| Formula | Symmetry | Case | Theory | Remark | Ionisation energy [eV] | expt. |
|---|---|---|---|---|---|---|
| tetragonal AgMg2GaTe4(110) slab | I-42m | outermost layer AgGaTe2, subsurface Te, from the bulk band edges | DFT-HSE06 | - | 5.93 | - |
| trigonal BiRu2O6(0001) slab | P-31m | outermost layer Bi, subsurface 3 O, from the bulk band edges | DFT-r2SCAN | - | 2.83 | - |
| tetragonal BeSiSb2(001) slab | I-42d | outermost layer half a layer of BeSi, subsurface 2 Sb, from the bulk band edges | r²SCAN+rVV10 | - | 4.70 | - |
| CdIn2GeAs4 | I-42m | (110) surface, ending in CdGeAs2 over As, from the bulk band edges | r²SCAN+rVV10 | - | 5.14 | - |
| PbSe2 | Pa-3 | (111) surface, ending in half a plane of Pb over Se, from the bulk band edges | r²SCAN+rVV10 | - | 3.58 | - |
| orthorhombic PrSiP3(010) slab | Pna21 | outermost layer P, subsurface Si2P, from the bulk band edges | DFT-HSE06 | 4f levels left out | 5.73 | - |
| rhombohedral KAsF6(10-10) slab | R-3m | outermost layer F (out of 3 F), subsurface 2 F (out of 3 F) and KAs, from the bulk band edges | DFT-HSE06 | - | 11.28 | - |
| wadsleyite (Mg2SiO4) | - | (001) slab, outermost layer half a layer of Mg2O8, subsurface Mg, from the bulk band edges | DFT-HSE06 | - | 7.98 | - |
| hexagonal Sr2CuAgAs2(10-12) slab | P-6m2 | outermost layer CuAs, subsurface 2 Sr, from the bulk band edges | DFT-HSE06 | - | 3.15 | - |
| cubic AuInCr4S8(100) slab | F-43m | outermost layer half a layer of Au, subsurface 2 S, from the bulk band edges | DFT-r2SCAN | - | 5.77 | - |
| MnFe3O5 | Cmcm | (001) surface, ending in MnO over O, from the bulk band edges | DFT-HSE06 | - | 5.12 | - |
| tetragonal Ca4BiPO(100) slab | I4mm | outermost layer Ca4BiPO, subsurface Ca4BiPO, from the bulk band edges | DFT-r2SCAN | - | 3.71 | - |
| Ba3ZnO4 | R-3c | (0001) surface, ending in half a plane of O over Ba3ZnO3, from the bulk band edges | DFT-HSE06 | - | 3.62 | - |
| monoclinic MgIn2F4(010) slab | C2/c | outermost layer 2 F, subsurface 2 In, from the bulk band edges | DFT-r2SCAN | - | 4.14 | - |
| tetragonal Ag2InGaTe4(001) slab | I-42m | outermost layer half a layer of Ag, subsurface 2 Te, from the bulk band edges | r²SCAN+rVV10 | - | 4.72 | - |
| monoclinic SrW2O6(001) slab | C2/m | outermost layer half a layer of Sr, subsurface 3 O, from the bulk band edges | r²SCAN+U | - | 2.94 | - |
| orthorhombic MgCr2O4(001) slab | Cmcm | outermost layer MgO, subsurface O, from the bulk band edges | DFT-HSE06 | - | 7.04 | - |
| cubic Zn4B6O13(110) slab | I-43m | outermost layer half a layer of B, subsurface 2 O, from the bulk band edges | DFT-r2SCAN | - | 7.85 | - |
| rhabdophane-type NdPO4(21-30) slab | - | outermost layer O (out of Nd2P2O2), subsurface NdPO3 (out of NdPO6), O, NdPO2 (out of Nd2P2O2), O, NdPO5 (out of NdPO6) and O, from the bulk band edges | DFT-HSE06 | 4f levels left out | 8.63 | - |
| Al2GeO4F2 | Pnma | (100) surface, ending in 2 O over O, from the bulk band edges | DFT-r2SCAN | - | 9.62 | - |
| rhombohedral CdS(10-14) slab | R3m | outermost layer Cd, subsurface S, from the bulk band edges | r²SCAN+rVV10 | - | 6.55 | CdS (P63mc): ionisation energy = 7.21 eV |
| Ba2BiAlS5 | Cmc21 | (010) surface, ending in S over S, from the bulk band edges | DFT-HSE06 | - | 6.64 | - |
| monoclinic Ca2Mn3O8(110) slab | C2/m | outermost layer O, subsurface O and Ca, from the bulk band edges | DFT-HSE06 | - | 6.74 | - |
| wurtzite-derived CdGeN2(010) slab | - | outermost layer N, subsurface CdGe, from the bulk band edges | DFT-HSE06 | - | 6.58 | - |